First-principles data

Within PBEsol, CaCO3 (calcium carbonate) (Imm2, no. 44) is found to have a calculated band gap of 4.7 eV.